DFT results

Crystal	Case	Theory	Remark	Impurity–vacancy binding energy with a neighboring V_W (positive values mean attraction) [eV]	Barrier to jump into a neighbouring W vacancy [eV]
Au_W in a-Ni₅₅W₄₅	averaged over sites	PBEsol on r2SCAN geometries	not checked against measurements; a learned potential made the glass; only 1 site gave a value; sites were chosen for an easy hop of the host's atom	0.26	0.37